Computed values

LAK run on Hf2PtNiSi2 (No. 160) finished: calculated band gap Eg = 1.1 eV
HSE06 run on Sc4As3P (Pm-3m) finished: calculated band gap Eg = 0.0 eV
HSEsol run on Pb2Sn2HgS5 (No. 8), +1% (001) biaxial strain finished: calculated band gap Eg = 0.9 eV
HISS run on CaGaAsO (No. 186), strained +0.75% in shear between [0001] and [1-100] finished: calculated band gap Eg = 2.8 eV
DD-r2SCANH run on HgN4H8Cl2 (No. 12) finished: calculated band gap Eg = 5.9 eV
r2SCAN+D3(BJ) run on Hg2ZnTe3 (No. 139) finished: calculated band gap Eg = 0.0 eV
PBEsol run on Ti3Nb2C4 (No. 12), (010) in-plane biaxial strain of -3.6%, no out-of-plane cell relaxation finished: calculated band gap Eg = 0.0 eV
r²SCAN run on YInTi2O7 (No. 74) finished: calculated band gap Eg = 1.9 eV